First-principles data

m-HfO<sub>2</sub>, Vac<sub>O</sub>, net charge -1, electron spin 1/2, host O site with 4 bonds to Hf averaging 2.20 Å, symmetry close to C1 by DD-PBE0 on HSE06 geometries -> total spin population on the Hf atoms 0.69 electrons, total spin population on the O atoms 0.30 electrons
amorphous SiO<sub>2</sub> (low density), reaction Si-O + HF → Si-F + H-O of one molecule with one Si-O bond, one bond selected for low E<sub>product</sub>, r = 1.63 Å, θ(Si–O–Si) = 160°, nearest neighbors of attacked Si: 4 O, of leaving O: 2 Si by rev-vdW-DF2 on r2SCAN+rVV10 geometries (remark: not checked against measurements; the glass is a bond-switching model) -> relative energy ΔE of the reactant complex (free gas + empty glass = 0) -0.39 eV
bond scission of adsorbed BH<sub>2</sub> that gives BH* and H* on molybdenum (321) by harmonic transition-state theory on rev-vdW-DF2 (remark: this method missed its lab check on barriers) -> log10 of the rate constant of the forward reaction in s⁻¹ at 200 °C 10.1, log10 of the rate constant of the forward reaction in s⁻¹ at 300 °C 10.7, log10 of the rate constant of the forward reaction in s⁻¹ at 400 °C 11.0, 300 °C reverse rate constant per site at unit coverages, log10(k/s⁻¹) 9.1
amorphous InGaZnO<sub>4</sub> with 6.9 OH groups per square nanometer, reaction O-AlEt2* + H2O → O-AlEt(OH)* + C2H6 (co-reactant's ligand exchange; following O-H* + AlEt3 → O-AlEt2* + C2H6; the grafted Al is bonded to one O and one OH of the surface), lateral cell area of 1.16 nm² by r2SCAN+rVV10 (remark: this method missed its lab check on barriers; one patch of a glass that a learned potential made; the reference surface relaxed to a lower form) -> ΔE‡ (from the adsorbed state) 0.69 eV, apparent activation energy (TS relative to the separated reactants) -0.13 eV, E<sub>a</sub>,rev (from adsorbed products) 0.98 eV